DFT results

When Sc_Ru in B2 TiRu (Sc doping level: 25%) is calculated with WC+SOC, the density of states within about 0.4 eV of the Fermi level is 0.964 states/eV per atom.

When Se_S (site 3 of 3) in Pt₂S₃ [C2/m, monoclinic] (sublattice concentration 1/18) is calculated with rVV10, the density of states within about 0.4 eV of the Fermi level is 0.274 states/eV per atom.